We ran DFT-PBEsol on BeSnGe2P4 (I-4, no. 82) and found that its atomic volume is 20 Å³ per atom.
We ran DFT-HSE06 on SnSi4 (C2/m, no. 12) and found that its calculated direct gap E_g,dir is 0.954 eV.